Computed values

1. Y5RuAu4 in No. 123: r2SCAN (ρλ)_max (worst transport axis) 17.1 ×10⁻¹⁶ Ω m²
2. Pd4Zn3Al2 in No. 12: r2SCAN (ρλ)_max (worst transport axis) 15.7 ×10⁻¹⁶ Ω m²
3. CuTe2Se2 in No. 15: r2SCAN+rVV10 (ρλ)_max (worst transport axis) 51.1 ×10⁻¹⁶ Ω m²
4. LaZr4S8 in No. 166: r2SCAN (ρλ)_max (worst transport axis) 217 ×10⁻¹⁶ Ω m²